Computed values

[r2SCAN] hexagonal WRh3 in #194, Nb dopant on a Rh site, 1 of 18 replaced: lattice parameter a = 5.478 angstrom, unit-cell parameter c = 4.374 angstrom, average of the 12 shortest interatomic distances from the doping site = 2.739 angstrom, ΔV/V (per-atom volumes) = 1.321 %
[r2SCAN] Hf2Ta2C3 in C2/m: lattice parameter a = 10.82 angstrom, lattice constant b = 3.225 angstrom, unit-cell parameter c = 5.485 angstrom, volumetric mass density = 13.48 g/cm³, ⟨dNN⟩ = 2.192 angstrom, cell angle beta (conventional cell) = 103.8 °
[r²SCAN+D3(BJ)] trigonal HfSnTe4 in #156, In dopant on a Sn site, 1 of 4 replaced: lattice parameter a = 4.022 angstrom, unit-cell parameter c = 13.74 angstrom, average of the 6 shortest interatomic distances from the doping site = 2.938 angstrom, ΔV/V (per-atom volumes) = -0.369 %
[r2SCAN] tetragonal Mg5PdAl in #123: lattice parameter a = 4.511 angstrom, unit-cell parameter c = 7.000 angstrom